| Compound | Symmetry | Functional | Formation energy [eV per atom] |
|---|---|---|---|
| UO (uranium monoxide) | Fm-3m | rVV10 | -2.54 |